DFT results

The (110) surface of IrPdSi2 (space group Pmc21) (9.0 Å film) was studied in DFT-r2SCAN, where its surface energy per unit area equals 1.60 J m⁻².